Simulation summary

When Cu on Si's site in 3C-SiC [F-43m] (3C polytype, charge +1, spin 1, about C3v symmetry, nucleus: Cu with 4 C at 2.00 to 2.03 Å, part of the defect and with the most spin) is calculated with hybrid DFT (HSE06) (remark: transition-metal guests' couplings missed their lab check; much of the isotropic part may be the PAW potential's error; the orbital term is left out, and may be large), the ⁶³Cu HFC principal component of least magnitude is -81.4 MHz, the middle-magnitude principal ⁶³Cu HFCC is -81.4 MHz, the largest-magnitude principal ⁶³Cu HFCC is -248 MHz and the core-shell contribution to the ⁶³Cu isotropic HFCC is -32.8 MHz.